Formula, Symmetry, Case, experiment, Theory, Result
CHf3Re3Si2, No. 189, -, -, DFT-r2SCAN, V/N 15 Å³ per atom
AgBiCr2O6, R3, transition: Curie, -, r2SCAN linear response, Curie-Weiss temperature from linear response 435 K; magnon bandwidth from linear-response theory 135 meV
cubic antiperovskite Ba3NSb, No. 221, -, -, DFT-HSE06, calculated band gap 0.5 eV
PtSnBr4Cl2, P1, -, -, rev-vdW-DF2, V/N 29 Å³ per atom
Br4CrRb2, No. 14, -, -, r2SCAN+rVV10, magnetization M 0.0 μB per atom
BrK, No. 194, -, "BrK (Fm-3m): cohesive energy 3.05 eV per atom; BrK (rocksalt, Fm-3m): density 2.75 g/cm³", DFT-PBE, mass density 2.13 g/cm³; atomization energy per atom 2.85 eV/atom
Hf4TiZr, No. 187, -, -, DFT-r2SCAN, formation energy from the elements 0.0 eV/atom
Ca2CuGe4Ru3, No. 115, -, -, DFT-r2SCAN, mass density 6.85 g/cm³; energy relative to the most stable decomposition products 40 meV per atom; atomization energy per atom 4.73 eV/atom; DOS(E_F) 0.59 per eV per atom
chalcopyrite AgInSe2, No. 122, -, -, DFT-r2SCAN, energy required to release solid Se 0.78 eV/atom; first-step mass loss due to Se release 20.7 %
ZrF4, Im-3m, -, -, DFT-PBE, magnetization M 0.0 μB per atom
Sr2PI, R-3m, -, -, DD-RSH-CAM with spin-orbit coupling, calculated band gap 2.8 eV
BaO6Ra2W, No. 148, -, -, DFT-HSE06, V/N 17 Å³ per atom
BrLaSe, No. 129, -, -, r2SCAN+rVV10, magnetization M 0.0 μB per atom
Mn2Fe3Co8Si3, Pm-3m, -, -, DFT-r2SCAN, mass density 7.80 g/cm³; energy relative to the most stable decomposition products 28 meV per atom; atomization energy per atom 4.90 eV/atom; DOS(E_F) 0.20 per eV per atom
BaOSiTe2, No. 19, -, -, HSE06+D3, formation energy from the elements -1.8 eV/atom
FeO3Rb2, No. 63, -, -, r2SCAN+U, mass density 3.82 g/cm³
Cs3NaPb4, No. 59, -, -, DFT-r2SCAN, mass density 5.31 g/cm³; atomization energy per atom 2.16 eV/atom
Fe3Na2O5, No. 1, -, -, r2SCAN+U, magnetization M 1.0 μB per atom
MnRhGe, Pnma, -, -, DFT-r2SCAN, magnetization M 1.3 μB per atom
NiVO3, Cmcm, -, -, r2SCAN+U, V/N 14 Å³ per atom
IrPZr, No. 216, -, -, DFT-r2SCAN, mass density 9.61 g/cm³; energy relative to the most stable decomposition products 182 meV per atom; atomization energy per atom 6.48 eV/atom
Ca5Si2N6, C2/m, -, -, DFT-HSE06, calculated minimum direct band gap 3.79 eV
KLiMn2O4, P21/m, -, -, r2SCAN+U+rVV10, magnetization M 0.0 μB per atom
O4PbS, No. 121, gap: HSE06, -, the Bethe-Salpeter equation (on r2SCAN's bands), S_1 exciton binding energy (BSE) 0.721 eV; energy separation from S_1 to the first bright excitonic state 0.000 meV; first bright exciton's total oscillator strength 8.68 per nm³; polarization-maximized oscillator strength of the lowest bright excitonic transition 13.0 per nm³; energy of the lowest singlet exciton relative to the lowest triplet 364.8 meV
BeO6P2, No. 12, -, -, r2SCAN+rVV10, mass density 2.01 g/cm³; energy relative to the most stable decomposition products 39 meV per atom; atomization energy per atom 5.62 eV/atom
GdPtSb, No. 216, -, -, DFT-r2SCAN, −ΔE_rxn for N2 uptake 1.26 eV per molecule; gravimetric N2 uptake in the first step 2.5 %
AgLaOSe, No. 129, -, -, DFT-r2SCAN, V/N 20 Å³ per atom
Lu2Pt2Sn, No. 136, non-spin-polarized, -, DFT-r2SCAN, V/N 21 Å³ per atom
BiCs2F6In, No. 225, -, -, DFT-r2SCAN, V/N 23 Å³ per atom
AsLaPt, No. 194, -, -, DFT-r2SCAN, B_0 110 GPa
MoNbO4Rb, No. 6, non-spin-polarized, -, r2SCAN+rVV10, V/N 14 Å³ per atom
ZrOsSb, F-43m, -, -, DFT-PBE, formation energy from the elements -0.4 eV/atom